Computed values

Fe$_{7}$Ni$_{2}$, (0001) slab, about 7 Å thick ({111} on the underlying cubic axes), with Mn for the outermost Fe by PBEsol+DMFT → calculated band gap 0.00 eV
La$_{4}$Sb$_{3}$O$_{4}$ [C2], point defect V$_\text{Sb}^{×}$ (8-fold site), 33-atom cell by DFT (PBEsol) (remark: doubtful: the average over energy may be far from the value at the Fermi level itself, and can even change the other way) → density of states within about 0.4 eV of the Fermi energy 0.184 states/eV per atom
HoAu$_{2}$ [I4/mmm] by HISS (remark: doubtful) → density of states within about 0.2 eV of the Fermi energy 0.276 states/eV per atom, spin polarisation near the Fermi level 0.70 %
Au$_{5}$In$_{2}$Sb$_{2}$(11-20) [P-3m1], 6.1 Å film by DFT (PBEsol) (remark: doubtful: the cell's symmetry or starting geometry may have kept it from a lower structure) → surface energy per unit area 0.74 J/m^2
LaMnRuP2 [I-4m2] by DFT (PBEsol) → average volume per atom 16.2 Å³ per atom
B2 VRu, point defect Cr$_\text{V}$, 6.25% Cr by DFT (PBEsol) → cell parameter a 2.971 Å, ⟨d$_{NN}$⟩ (dopant site, 8-fold coordination) 2.632 Å, volumetric strain based on volume per atom 0.062 %
ZrNb4VIr2 [P-4m2] by DFT (r2SCAN) → calculated band gap 0.00 eV
AuNiBi [F-43m], Zn substituting for Ni, 1 in 8 by BLYP (remark: doubtful: it includes the strain energy of another functional's geometry) → substitution energy E$_{sub}$ -0.37 eV